Calculated properties

When Ag incorporated on the Si sublattice in 4H-SiC (4H structure, charge state -3, at the silicon site coordinated by 4 carbon atoms at 1.88 to 1.89 Å) is calculated with r²SCAN (remark: such values missed their lab check; the frozen core may make Si's shifts 10 to 20% too large), the Si 2p binding-energy shift from the defect-free crystal in the initial-state approximation (average of 3 atoms 3.0 Å from the defect center) is -1.34 eV, the Si 2p binding-energy shift from the defect-free crystal in the initial-state approximation (average of 6 atoms 3.1 Å from the defect center) is -1.39 eV and the Si 2p binding-energy shift from the defect-free crystal in the initial-state approximation (average of 3 atoms 3.2 Å from the defect center) is -1.41 eV.